First-principles data

formula; symmetry; functional; result
PaCsBr6; R-3m; r²SCAN+rVV10; formation energy per atom -1.73 eV per atom
AuPt2Mg6; P-3m1; DFT-r2SCAN; "Im ε_inter at ħω = 0.5 eV 70; Im ε_inter at ħω = 0.75 eV 47; Im ε_inter at ħω = 1 eV 41; Im ε_inter at ħω = 1.25 eV 34; Im ε_inter at ħω = 1.5 eV 26; Im ε_inter at ħω = 2 eV 13"
CoNa5O4; Pbca; r²SCAN+U; "density of states effective mass for electrons 21 m₀; 300 K effective density of conduction-band states NC 2.5e+21 cm⁻³; energy separation to the next conduction band of the same spin 0.00 eV; hole effective mass mp* 9.7 m₀; effective hole mass for density of states calculations 7.3 m₀; 300 K effective density of valence-band states NV 4.9e+20 cm⁻³"
VNi2Se4; P-42m; r²SCAN+rVV10; electronic DOS at the Fermi energy 0.12 per eV per atom